With GGA-PBEsol, we obtain for GdMnSi (P4/nmm) (+1% biaxial strain in the (100) plane) a computed band gap of 0.00 eV. With GGA-PBEsol, we obtain for Zr2CdN (Cmcm) a computed band gap of 0.00 eV.